The C interstitial (C_i) in tetragonal iridium oxide (P42/mnm, tetragonal) (host O forced off its site and replaced there by C, exposed to 1 bar CH4 + 1 bar H2, compound formation suppressed) was studied in RPBE on rescaled r2SCAN geometries (remark: not checked against measurements), where its log₁₀ solubility of C (C/host atomic ratio) at 100 °C equals -58.0, its log₁₀ solubility of C (C/host atomic ratio) at 400 °C equals -29.9 and its log₁₀ solubility of C (C/host atomic ratio) at 800 °C equals -16.6.